{"formula": "wurtzite-type Al₀.₇₅Sc₀.₂₅N with magnesium substituted on 8.33% and hafnium on 8.33% of the cation sites", "case": "no applied stress, one quasirandom Al₂₈Sc₁₂Hf₄Mg₄N₄₈ supercell, single-domain homogeneous reversal by way of the h-BN-type structure", "xc": "DFT-PBEsol", "remark": "not checked against measurements", "energy barrier to polarisation reversal, ΔEb [meV per formula unit]": 28.1, "energy of the switched state relative to the initial state, with the dopant sites unchanged [meV per formula unit]": 5.2, "ferroelectric polarization Ps along c, half of the total reversal 2P_s [μC/cm2]": 101.3}
{"formula": "bixbyite In2O3", "sg": "Ia-3", "case": "Cu on In's site, S6-symmetric In site, charge +2", "xc": "HSE06 (partly with r2SCAN force constants) + T-matrix", "remark": "not checked against measurements; the defect's scattering is probably a little low; a charged defect's resonance can depend on the cell's size", "ν_res, lowest resonant scattering frequency of phonons, sharp or broad, from phase shifts [THz]": 4.7}
{"formula": "aqueous-phase reaction of HF plus H₃O⁺ with the germanium silicate model cluster GeF₃–OSi(OH)₃ that breaks the Ge–O bond", "case": "second alternative pathway (not the lowest found), associative, +3 explicit H2O, 1 M etchant preassociated", "xc": "PBE0-D3(BJ)/SMD//B3LYP-D4", "remark": "this method missed its lab check; rough, as a constrained structure stands in for a saddle", "ΔG‡ at 25 °C (maximum rise in G from the reactants or any prior minimum) [kJ/mol]": 32.9}
{"formula": "GaN (space group P6_3mc) doped with 6.1×10²⁰ cm⁻³ of P replacing 1.39% of the N atoms", "case": "periodic dopants in charge state q = 0, undoped lattice parameters from r2SCAN, w/o SOC", "xc": "DFT-r2SCAN", "remark": "not checked against measurements", "free-carrier-to-dopant ratio n_free/N_dop (carriers in host bands)": 0.00}
{"formula": "single F atom adsorbed on Ni(100)", "xc": "RPBE", "remark": "not checked against measurements", "E_ads (vs. isolated atom, negative = bound) [eV]": -3.903}
{"formula": "phosphosilicate glass (PSG) with P:Si = 1:8 (Si₃₂P₄O₇₄ model)", "case": "reaction P-O + HBr → P-Br + H-O of one molecule with one P-O bond, one typical site, d(P–O) = 1.54 Å, ∠P–O–Si = 157°, attacked P coordination 4 O, leaving O coordination 1 P + 1 Si", "xc": "r2SCAN+rVV10", "remark": "the glass is a bond-switching model", "zero-point energy correction to the pre-reaction complex energy (relative to the free gas and the empty glass) [eV]": 0.04, "ΔE_ZPE for the reaction (starting from the free gas and the empty glass) [eV]": 0.15}
{"formula": "H-decorated V_O near the interface between amorphous Al₂O₃ and the (2̄01) face of β-Ga₂O₃", "case": "1.4 Å deep in a-Al₂O₃, measured from interface 1", "xc": "HISS", "remark": "one site in one model; the passivant doesn't stay bonded at the defect; its depth differs with its charge; the same calculation in HSE06 missed its lab check", "Fermi-level position of the +3/+1 charge-state crossover above the β-Ga₂O₃ VBM [eV]": 3.91}
{"formula": "amorphous indium zinc oxide with an atomic In:Zn ratio of 1:5", "case": "Zn atom (bonded to 4 O; 3.79 Å from the defect) at interstitial H (charge +1; as a hydroxyl; nearest metals Zn at 2.3 Å, Zn at 2.4 Å, Zn at 2.8 Å, Zn at 2.8 Å and Zn at 2.8 Å)", "xc": "DFT-r2SCAN", "remark": "not checked against measurements; a learned potential made the glass; without the cell's charged background, about 0.2 eV higher per unit of positive charge; with the core hole its sign may differ", "Zn 1s binding energy shift without final-state effects, relative to the Zn average in the defect-free film [eV]": -0.07, "initial-state Zn 1s core-level shift (CLS) from the same atom's binding energy in the pristine structure [eV]": 0.05}
{"formula": "reactant complex of the gas-phase reaction Hf(CH3)2Cp2 + Si(OH)3(Si(OH)3) → Hf(Si(OH)3)(CH3)2Cp + Si(OH)3(cyclo[CHCHCHCHCH])", "case": "singlet; second reactant: a molecular model of an oxygen vacancy, which is an Si-Si bond; surface modeled: silica", "xc": "ωB97X-D3(BJ)", "Si–C distance (bond formed in the reaction) [angstrom]": 4.08, "Mayer bond order of the new Si–C bond made by the reaction": 0.00}
{"formula": "a-InGaZnO (In:Ga:Zn = 10:1:1)", "case": "mean spectrum of 8 random O atoms, sample 6, generated by quenching, no defect introduced, smeared by 1 eV, energy axis anchored to the peak position measured for ZnO", "xc": "r2SCAN with half a core hole", "remark": "such values missed their lab check; a learned potential made the glass", "X-ray absorption onset E_onset at the O K edge (0.25 Mb criterion) [eV]": 531.32, "E_centroid (O K-edge XAS, 528–548 eV) [eV]": 538.42, "oxygen K-edge absorption peak energy (1st of 2 peaks) [eV]": 533.5, "absorption peak position E_peak at the O K edge (peak 2 of 2) [eV]": 537.7}
{"formula": "amorphous In-Ga oxide (In:Ga = 3:1)", "case": "O atom (bonded to 3 In and 1 Ga; 3.22 Å from the defect) at interstitial H (charge -1; as a hydroxyl; nearest metals Ga at 2.3 Å, In at 2.4 Å, Ga at 2.6 Å, In at 2.6 Å and In at 3.4 Å)", "xc": "LAK on r2SCAN geometries", "remark": "such values missed their lab check; a learned potential made the glass; it may ionize in a larger cell; metals trap two of the electrons, and in HSE06 such forms are almost never as stable as charge +1; the sign means little, as η is near 1", "C_Q(¹⁷O) [MHz]": 1.76}
{"formula": "aqueous-phase reaction of HF plus H₃O⁺ with the titanium silicate model cluster Ti(OSiH₃)₂(OH)–OSiH₃ that breaks the Ti–O bond", "case": "extra explicit H2O: 3, etchant: 1 mol/L, preassociated, pathway: metal binds incoming ligand first", "xc": "ωB97M-V/SMD//B3LYP-D4", "remark": "this method missed its lab check; in ωB97M-V/SMD it lies below a neighboring minimum, so is no barrier from that side; includes the metal's uptake of water; the metal may hold too few waters; forms with a further bridge, which can be much lower, were left out", "ΔG‡(TS2, H transfer) measured from the separated reactants at 25 °C [kJ/mol]": -31.3}
{"formula": "N substituting for O, with H added, near the a-Al₂O₃/a-InGaZnO₄ interface", "case": "0.2 Å deep in a-InGaZnO₄, measured from interface 1", "xc": "DFT-HSE06", "remark": "one site in one model; the passivant doesn't stay bonded at the defect; its depth differs with its charge; this method missed its lab check", "isotropic 14N hyperfine splitting constant of the atom bearing the most spin density, in the +5 charge state [MHz]": 44.5}
{"formula": "m-ZrO₂(1̄11) fluorinated to 18.0 F per nm²", "case": "reaction Zr* + 4 F* + 3 CH3COOH(g) → Zr vacancy + ZrF(CH3COO)3(g) + 3 HF(g) at a top Zr atom (originally bonded to 6 F; already out on the surface, 6.4 Å from its lattice site), reconstructed surface, 1.33 nm² cell", "xc": "ωB97M-V//r2SCAN+rVV10", "remark": "r2SCAN+rVV10 missed its lab check on which materials etch; the surface has many rebuilt forms, and lower ones may exist; the surface is metastable, as it has a lower form", "ΔE_rxn per atom removed (overall reaction) [eV]": 2.71}
{"formula": "boron nitride", "sg": "F4̄3m", "case": "V_N-Hᵢ associate, q = +2", "xc": "DFT-r2SCAN", "remark": "such values missed their lab check, which had only other elements; the H fills the vacancy", "initial-state chemical shift of the boron 1s binding energy for one atom 1.6 Å from the centre of the defect, referenced to the perfect lattice [eV]": 1.58, "initial-state B 1s core-level binding-energy shift relative to the perfect crystal, averaged over 3 atoms 1.9 Å from the defect center [eV]": 2.06}
{"formula": "clean InAs(110) surface", "case": "C atom (in C2H5Zn; bonded to 2 H, C and Zn) of the adsorbed product of the step ZnEt2 → ZnEt* + Et*, adsorbate coverage of 0.64 per nm²", "xc": "PBEsol ΔSCF on r2SCAN+rVV10 geometries", "remark": "not checked against measurements; the product may have lower forms", "C 1s core-level shift vs. C bonded to 2 H, C and Zn in gas-phase ZnEt2 [eV]": -0.96}
{"formula": "(2×1)-reconstructed Si(100) surface with each dimer atom capped by a single I", "case": "etch step (*Si)2(*SiI)SiI + HF(g) → (*Si)2(*SiI)SiF + HI(g) (HF replacing I), lateral cell size: 1.18 nm²", "xc": "HSE06-D3(BJ)//r2SCAN+rVV10", "remark": "not checked against measurements; includes the strain of a crowded layer", "energy of adsorption before reaction (negative = favourable) [eV]": -0.21, "energy of the separated products relative to the separated reactants [eV]": 0.00, "reaction energy from separated reactants to adsorbed products [eV]": -0.37, "E_des of the gaseous product [eV]": 0.38}
{"formula": "HF attack on a NbO(OH)₂-ONbO(OH)₂ cluster representing Nb₂O₅ with Nb–O bond rupture in aqueous medium", "case": "with 3 extra explicit water molecules and 1 M etchant, route where the new group first attaches to the metal", "xc": "r2SCAN-D4/SMD//B3LYP-D4", "remark": "this method missed its lab check; the metal has fewer neighbors than in many solids, so may react far more easily than its film; the metal may hold too few waters; ωB97M-V's barriers on metals are below measured ones; forms with a further bridge, which can be much lower, were left out", "ΔG‡ at 25 °C (maximum rise in G from the reactants or any prior minimum) [kJ/mol]": 31.3, "lg(k/s⁻¹) per bond from Eyring theory at 25 °C and c(etchant) = 1 mol/L": 7.3}
{"formula": "cubic scandia", "case": "Mg_Sc-V_Sc associate, charge-state-specific ground-state geometry", "xc": "DFT-HSE06", "remark": "the spin is unsure; the supercell may bias an open shell's anisotropy; its two charges lie on unlike sites or axes; not checked against measurements", "thermodynamic transition level ε(0/-1) relative to the valence band maximum at a hydrostatic volumetric strain of -1.5% [eV]": 1.393, "thermodynamic transition level ε(0/-1) relative to the valence band maximum at a hydrostatic volumetric strain of +1.5% [eV]": 1.394, "Ev-referenced 0/-1 charge-state transition energy at -2% biaxial strain in the (001) plane, most favourable orientation [eV]": 1.286, "Ev-referenced 0/-1 charge-state transition energy at +2% biaxial strain in the (001) plane, most favourable orientation [eV]": 1.278, "ε(0/-1) − E_VBM for the lowest-energy orientation under [110] uniaxial stress at -1% strain [eV]": 1.373, "ε(0/-1) − E_VBM for the lowest-energy orientation under [110] uniaxial stress at +1% strain [eV]": 1.384}
{"formula": "gaseous TiCl4(OMe2)", "case": "name: tetrachloro(dimethyl ether)titanium", "xc": "G0W0@ωB97X-D3(BJ)//ωB97X-D3(BJ)", "remark": "not checked against measurements", "binding energy of the occupied level numbered 7 from the HOMO, degenerate sets counted once [eV]": 13.0, "binding energy of the occupied level numbered 8 from the HOMO, degenerate sets counted once [eV]": 13.4, "binding energy of the occupied level numbered 9 from the HOMO, degenerate sets counted once [eV]": 14.1, "binding energy of the occupied level numbered 10 from the HOMO, degenerate sets counted once [eV]": 14.6, "binding energy of the occupied level numbered 11 from the HOMO, degenerate sets counted once [eV]": 15.2, "binding energy of the occupied level numbered 12 from the HOMO, degenerate sets counted once [eV]": 17.3}
{"formula": "iridium monosilicide", "sg": "Pnma", "case": "Auᵢ center", "xc": "optB86b-vdW on r2SCAN geometries", "remark": "not checked against measurements; it pushes an atom of Ir off its site", "dissolution energy of Au, referenced to bulk Au [eV]": 2.51}
{"formula": "pristine MgO(100)", "case": "ordered monolayer of the sulfonic acid C4H10O3S (R-SO3H → RSO3* + H*, R = butyl, H* on a surface anion), 2-molecule cell, 3.25 molecules/nm²", "xc": "rev-vdW-DF2", "remark": "not checked against measurements", "monolayer formation energy per molecule from the uncoated substrate and the vapor (negative values favorable) [eV]": -2.26, "ΔE_rxn per unit area (vs uncoated surface + gas, negative if exothermic) [eV/nm²]": -7.3}
{"formula": "amorphous In-Ga-Zn oxide (In:Ga:Zn = 2:3:1)", "case": "In atom (with a share of the trapped electrons; neighbours O at 2.08, 2.11 and 2.18 Å; nearest metal Ga at 2.71 Å; 1.66 Å from the defect) at an O vacancy (charge 0; the missing O was bonded to 2 In and 1 Ga; nearest metals Ga at 1.5 Å, In at 1.7 Å, In at 2.5 Å, Ga at 2.8 Å and Zn at 3.1 Å)", "xc": "DFT-r2SCAN", "remark": "such values missed their lab check, which had only other elements; a learned potential made the glass", "nuclear quadrupole interaction constant C_Q(¹¹⁵In) [MHz]": -381, "asymmetry ηQ of the quadrupole coupling tensor": 0.35}
{"formula": "aqueous conversion of [Ba(HO2)(H2O)8]⁺ (capped square antiprismatic, singlet, ligand bound by 1 OH, protonated at coordinated O) to [Ba(H2O2)(OH)(H2O)6]⁺ (dodecahedral, singlet, ligand bound by 1 OH, protonated at O and coordinated O)", "case": "balanced by liquid water; ligand, in any protonation state: peroxide", "xc": "ωB97M-V/SMD//B3LYP-D4 with 12 explicit outer waters and a learned potential's vibrations", "remark": "not checked against measurements; unsure by about 10 kJ/mol", "standard Gibbs energy change (ΔG°, 25 °C) [kJ/mol]": 14.0}
{"formula": "β-gallium(III) oxide", "sg": "C2/m", "case": "Li_Ga-S_O associate, charge-state-specific ground-state geometry", "xc": "DFT-HSE06", "remark": "not checked against measurements", "thermodynamic transition level ε(0/-2) relative to the valence band maximum at a hydrostatic volumetric strain of -1.5% [eV]": 2.560, "thermodynamic transition level ε(0/-2) relative to the valence band maximum at a hydrostatic volumetric strain of +1.5% [eV]": 2.516, "defect level E(0/-2) − Ev, (001) biaxial strain of -2% [eV]": 2.572, "defect level E(0/-2) − Ev, (001) biaxial strain of +2% [eV]": 2.417, "thermodynamic transition level ε(0/-2) relative to the valence band maximum, uniaxial stress along [100] giving +1% strain [eV]": 2.562}
{"formula": "GaN(0001), with OH on three in four of the top Ga atoms and H2O on the rest, after replacing 8.6 OH per nm² by Br", "case": "1.05 nm² cell", "xc": "HSE06//r2SCAN+rVV10", "remark": "a rebuilt layer, which a real surface needn't reach; the polar slab has an unscreened field; the starting surface has a lower form", "VBM of the upper half of the slab vs. vacuum [eV]": -7.24, "lowest unoccupied eigenvalue of the upper half of the slab, aligned to the vacuum level [eV]": -3.76}
{"formula": "aqueous-phase scission of the tantalum–oxygen bond in TaO(OH)₂-OTaO(OH)₂ (a molecular model for Ta₂O₅) by the F⁻ ion", "case": "with 3 extra explicit water molecules and 1 M etchant, route where the new group first attaches to the metal", "xc": "PBE0-D3(BJ)/SMD//B3LYP-D4", "remark": "this method missed its lab check; the change with temperature is unreliable; the metal has fewer neighbors than in many solids, so may react far more easily than its film; the metal may hold too few waters; ωB97M-V's barriers on metals are below measured ones; forms with a further bridge, which can be much lower, were left out", "lg(k/s⁻¹) per bond from Eyring theory at 80 °C and c(etchant) = 1 mol/L": 4.4}
{"formula": "H₃PO₄ attack on a SiF₃-OSiH₃ cluster representing SiO₂ with Si–O bond rupture in aqueous medium", "case": "associative attack at 1 molar etchant, with 6 more water molecules included explicitly", "xc": "r2SCAN-D4/SMD//B3LYP-D4", "remark": "this method missed its lab check", "Gibbs energy ΔG at 25 °C of the third intermediate (an adduct) referenced to infinitely separated reactants [kJ/mol]": 15.3, "Gibbs free energy of the fourth transition state (Si-O bond cleavage) relative to the separated reactants at 25 °C [kJ/mol]": 37.8, "ΔG of the product complex vs. separated reactants (25 °C) [kJ/mol]": 24.6}
{"formula": "sliding vdW heterobilayer (top layer MgCl₂, bottom layer SnS₂, 0° twist, initial stacking AbC AbC, final stacking AbC BcA)", "case": "registry given bottom first, anions in caps, strained to a shared lattice constant a", "xc": "DFT (LDA)", "remark": "not checked against measurements", "τ_max for interlayer sliding out of AbC AbC stacking [MPa]": 243}
{"formula": "Bi on Ni's site in amorphous Ni50Zr50", "case": "mean over sites", "xc": "PBEsol on r2SCAN geometries", "remark": "the same calculation in r2SCAN missed its lab check; a learned potential made the glass; only 1 site gave a value; sites were chosen for an easy hop of the host's atom", "vacancy-mechanism activation energy referenced to Ni self-diffusion, ΔEm − Eb with Eb positive for attraction [eV]": -0.34}
{"formula": "CoSi₂(110), Co/Si-terminated: cyclo[C(CH₂CH₃)(SiI₂)CHCHCHCH]* → cyclo[C(CH₂CH₃)(SiI)CHCHCHCH]* + I*", "xc": "RPBE//rev-vdW-DF2", "remark": "not checked against measurements", "reaction energy for separately adsorbed reactants and products [eV]": -0.42}
{"formula": "α-cristobalite SiO₂(101) slab bearing 4.9 single silanols (≡Si-OH) per square nanometer of surface", "case": "band of the Hf-O stretch of O bonded to Hf and Zr (mixed with the Zr-O stretch of O bonded to Hf and Zr; one mode per cell) at the reacting site after the step Zr-O-H* + HfCl4 → Zr-O-HfCl3* + HCl (earlier: ZrCl4 binds at O-H and loses Cl as HCl, then H2O replaces the grafted group's Cl with OH, releasing HCl (three times)), slab model with a cell area of 1.6 nm²", "xc": "DFT-PBEsol", "remark": "not checked against measurements; the product may have lower forms; less sure, as it couples to atoms that were held", "IR intensity per cell with the field normal to the surface [km/mol]": 11}